Computed values

According to r2SCAN+rVV10, the etch step *NbOF2 + *F → NbOF3(g) (the Nb is an adatom, and takes F from the terrace) on Nb(110) with 3.3 F/nm² on the terrace (surface area of 1.23 nm² per cell) (remark: its electronic state is in doubt) has an atomic charge of the reacting F atom at the transition state from Bader analysis of -0.77 e.